First-principles data

r2SCAN ΔSCF on r2SCAN+rVV10 geometries run on α-cristobalite-type SiO2(101) with a surface OCH3 concentration of 4.9 × 10¹⁸ m⁻², Cl atom (in Cl3Si; bonded to Si; one of 3 alike) of reacted SiCl4 (split into Cl3Si (on O) and CH3Cl (with CH3 from the slab, with no bond to the surface)), surface coverage 0.61 nm⁻² (remark: not checked against measurements; other products may be lower) finished: Cl 2p3/2 binding energy shift relative to Cl bonded to Si in gas-phase SiCl4 = -1.40 eV, initial-state contribution to the Cl 2p3/2 core-level shift relative to Cl bonded to Si in gas-phase SiCl4 = -0.75 eV, Cl 2p3/2 core-level shift minus its initial-state part, relative to Cl bonded to Si in gas-phase SiCl4 = -0.65 eV
r2SCAN ΔSCF on r2SCAN+rVV10 geometries run on aminated monoclinic HfO2(001), with 3.8 bridging NH2 and 3.8 bridging OH per nm², Cl atom (bonded to Hf of the surface; accepting an H bond from N, accepting an H bond from O) of reacted HCl (split into Cl (on Hf) and H (on O)), coverage 0.95 per nm² (remark: not checked against measurements; the surface is metastable, as it has a lower form; other products may be lower) finished: Cl 2p3/2 binding energy shift relative to Cl bonded to H in gas-phase HCl = -5.13 eV, initial-state contribution to the Cl 2p3/2 core-level shift relative to Cl bonded to H in gas-phase HCl = -2.55 eV, Cl 2p3/2 core-level shift minus its initial-state part, relative to Cl bonded to H in gas-phase HCl = -2.58 eV
r2SCAN ΔSCF on r2SCAN+rVV10 geometries run on clean Co(0001), Cl atom (in AlCl2; bonded to Al) of the adsorbed product of the step AlCl3 → AlCl2* + Cl*, surface coverage 1.19 nm⁻² (remark: not checked against measurements; the product may have lower forms) finished: Cl 2p3/2 binding energy shift relative to Cl bonded to Al in gas-phase AlCl3 (work function of the adsorbate-free surface added) = -2.45 eV, Cl 2p3/2 BE shift, initial-state part (adsorbate-free surface WF added, reference: Cl bonded to Al in gas-phase AlCl3) = -0.34 eV, electronic relaxation part of the work-function-corrected chlorine 2p3/2 XPS shift vs. Cl attached to Al in AlCl3 vapour (Φ of the adsorbate-free surface added) = -2.11 eV
PBEsol ΔSCF on r2SCAN+rVV10 geometries run on hydroxylated wurtzite ZnO(0001), with 5.6 bridging OH per nm², Cl atom (in ClF2; bonded to 2 F, and to O of the surface) of reacted ClF3 (split into ClF2 (on O and Zn) and F (on Zn)), coverage 0.92 per nm² (remark: not checked against measurements; the slab has an unscreened polarization field; other products may be lower; less sure, as electrons probably drifted into a level that the hole pulls down) finished: Cl 2p3/2 core-level shift with respect to Cl bound to 3 F atoms in gaseous ClF3 = -6.27 eV
PBEsol ΔSCF on r2SCAN+rVV10 geometries run on InGaZnO4 (amorphous, 6.9 surface OH per nm²), Cl atom (in Cl4Ta; bonded to Ta, and to In of the surface) of reacted TaCl5 (split into Cl4Ta (on In and O) and Cl (on Ga)), surface coverage 0.86 nm⁻² (remark: not checked against measurements; one small patch, and a learned potential made the glass; the surface is metastable, as it has a lower form; other products may be lower) finished: Cl 2p3/2 core-level shift vs. the mean of the 5 Cl atoms bonded to Ta in gas-phase TaCl5 = -2.60 eV
r2SCAN ΔSCF on r2SCAN+rVV10 geometries run on clean Pt(111), Cl atom (bonded to 3 Pt of the surface) of the adsorbed product of the step TaCl5 → TaCl4* + Cl*, surface coverage 0.94 nm⁻² (remark: not checked against measurements; the program warned about the relaxation's electronic state; the product may have lower forms) finished: ΔEB(Cl 2p3/2) + Φ(adsorbate-free surface), relative to the average over 5 Cl bonded to Ta in gaseous TaCl5 = -1.80 eV, initial-state part of the Cl 2p3/2 shift (relative to Cl bonded to Ta in gaseous TaCl5, a mean over 5 such atoms, after adding the adsorbate-free surface's work function) = 1.34 eV, final-state (screening) part of the Cl 2p3/2 shift (relative to Cl bonded to Ta in gaseous TaCl5, a mean over 5 such atoms, after adding the adsorbate-free surface's work function) = -3.14 eV
r2SCAN ΔSCF on r2SCAN+rVV10 geometries run on Ge(100)-(2×1), with one OH and one H on each dimer, and every OH on the same side of the row, Cl atom (in Cl3Zr; bonded to Zr; one of 3 alike) of reacted ZrCl4 (split into Cl3HOZr (with OH from the slab, on O) and Cl (on Ge)), coverage 0.78 per nm² (remark: not checked against measurements; other products may be lower) finished: Cl 2p3/2 binding energy shift relative to Cl bonded to Zr in gas-phase ZrCl4 = -2.46 eV, initial-state contribution to the Cl 2p3/2 core-level shift relative to Cl bonded to Zr in gas-phase ZrCl4 = -1.27 eV, Cl 2p3/2 core-level shift minus its initial-state part, relative to Cl bonded to Zr in gas-phase ZrCl4 = -1.19 eV
PBEsol ΔSCF on r2SCAN+rVV10 geometries run on pristine anatase TiO2(101), Cl atom (in ClF2; bonded to 2 F, and to O of the surface) of reacted ClF3 (split into ClF2 (on O) and F (on Ti)), surface coverage 0.86 nm⁻² (remark: not checked against measurements; other products may be lower; less sure, as electrons probably drifted into a level that the hole pulls down) finished: Cl 2p3/2 core-level shift with respect to Cl bound to 3 F atoms in gaseous ClF3 = -3.23 eV
PBEsol ΔSCF on r2SCAN+rVV10 geometries run on bare In0.5Ga0.5As(110), Cl atom (in Cl5Si2; bonded to Si; one of 5 alike) of reacted Si2Cl6 (split into Cl5Si2 (on As) and Cl (on Ga)), coverage 0.69 per nm² (remark: not checked against measurements; the alloy is an ordered stand-in; other products may be lower) finished: Cl 2p3/2 binding energy shift relative to Cl bonded to Si in gas-phase Si2Cl6 = -1.38 eV
r2SCAN ΔSCF on r2SCAN+rVV10 geometries run on W(110) surface with a 1/2 ML (2×1) oxygen overlayer in threefold sites, Cl atom (in ClMoO2; bonded to Mo) of the adsorbed product of the step MoO2Cl2 → MoO2Cl* + Cl*, surface coverage 0.88 nm⁻² (remark: not checked against measurements; the product may have lower forms) finished: Cl 2p3/2 binding energy shift relative to Cl bonded to Mo in gas-phase MoO2Cl2 (work function of the adsorbate-free surface added) = -3.32 eV, Cl 2p3/2 BE shift, initial-state part (adsorbate-free surface WF added, reference: Cl bonded to Mo in gas-phase MoO2Cl2) = -0.98 eV, electronic relaxation part of the work-function-corrected chlorine 2p3/2 XPS shift vs. Cl attached to Mo in MoO2Cl2 vapour (Φ of the adsorbate-free surface added) = -2.34 eV
r2SCAN ΔSCF on r2SCAN+rVV10 geometries run on clean, distorted cubic TaN(100) surface, Cl atom (in ClSn; bonded to Sn, and to Ta of the surface) of reacted SnCl4 (split into Cl2Sn (on Ta) and 2 × Cl (on Ta)), surface coverage 0.65 nm⁻² (remark: not checked against measurements; the thin slab distorts; the surface is metastable, as it has a lower form; the slab is probably too thin, so it may be 0.4 eV off; other products may be lower) finished: Cl 2p3/2 binding energy shift relative to Cl bonded to Sn in gas-phase SnCl4 (work function of the adsorbate-free surface added) = -4.15 eV, Cl 2p3/2 BE shift, initial-state part (adsorbate-free surface WF added, reference: Cl bonded to Sn in gas-phase SnCl4) = -1.85 eV, electronic relaxation part of the work-function-corrected chlorine 2p3/2 XPS shift vs. Cl attached to Sn in SnCl4 vapour (Φ of the adsorbate-free surface added) = -2.30 eV
PBEsol ΔSCF on r2SCAN+rVV10 geometries run on 0.25 ML O(fcc)/Ir(111)-(2×2), Cl atom (bonded to Al, and to Ir of the surface) of intact adsorbed AlMeCl2, surface coverage 0.98 nm⁻² (remark: not checked against measurements; at best metastable, as a reacted form is lower) finished: core-level Cl 2p3/2 binding-energy shift (relative to Cl bonded to Al in gaseous AlMeCl2, after adding the adsorbate-free surface's work function) = -1.72 eV
r2SCAN ΔSCF on r2SCAN+rVV10 geometries run on hydroxylated α-Al2O3(0001) surface with 15.3 bridging OH groups per nm², Cl atom (in ClTi; bonded to Ti) of the adsorbed product of the step O-H* + (O)2TiCl2* → (O)3TiCl* + HCl (earlier: TiCl4 binds at O-H and loses Cl as HCl, then the grafted group loses Cl as HCl to another O-H), surface coverage 0.73 nm⁻² (remark: not checked against measurements; the product may have lower forms) finished: Cl 2p3/2 binding energy shift relative to Cl bonded to Ti in gas-phase TiCl4 = -3.09 eV, initial-state contribution to the Cl 2p3/2 core-level shift relative to Cl bonded to Ti in gas-phase TiCl4 = -2.50 eV, Cl 2p3/2 core-level shift minus its initial-state part, relative to Cl bonded to Ti in gas-phase TiCl4 = -0.59 eV
PBEsol ΔSCF on r2SCAN+rVV10 geometries run on bare Si0.5Ge0.5(100), with buckled dimers (p(2×2)), Cl atom (bonded to Si of the surface) of reacted SiCl4 (split into Cl3Si (on Ge) and Cl (on Si)), coverage 0.82 per nm² (remark: not checked against measurements; one random arrangement of the alloy; other products may be lower) finished: Cl 2p3/2 binding energy shift relative to Cl bonded to Si in gas-phase SiCl4 = -2.88 eV
r2SCAN ΔSCF on r2SCAN+rVV10 geometries run on clean RuAl(110) surface, Cl atom (in Cl3Nb; bonded to Nb; Cl-Nb 2.31 Å) of reacted NbCl5 (split into Cl3Nb (on Al and Ru) and 2 × Cl (on Al and Ru)), surface coverage 1.00 nm⁻² (remark: not checked against measurements; other products may be lower) finished: ΔEB(Cl 2p3/2) + Φ(adsorbate-free surface), relative to the average over 5 Cl bonded to Nb in gaseous NbCl5 = -2.80 eV, initial-state part of the Cl 2p3/2 shift (relative to Cl bonded to Nb in gaseous NbCl5, a mean over 5 such atoms, after adding the adsorbate-free surface's work function) = -0.87 eV, final-state (screening) part of the Cl 2p3/2 shift (relative to Cl bonded to Nb in gaseous NbCl5, a mean over 5 such atoms, after adding the adsorbate-free surface's work function) = -1.93 eV
r2SCAN ΔSCF on r2SCAN+rVV10 geometries run on AlN(0001) surface with three F atoms per four surface Al atoms, Cl atom (bonded to H, and to Al of the surface; donating an H bond to F) of intact adsorbed HCl, surface coverage 1.00 nm⁻² (remark: not checked against measurements; the slab has an unscreened polarization field; at best metastable, as a reacted form is lower; a bond of the surface opens) finished: Cl 2p3/2 binding energy shift relative to Cl bonded to H in gas-phase HCl = -0.72 eV, initial-state contribution to the Cl 2p3/2 core-level shift relative to Cl bonded to H in gas-phase HCl = 1.41 eV, Cl 2p3/2 core-level shift minus its initial-state part, relative to Cl bonded to H in gas-phase HCl = -2.13 eV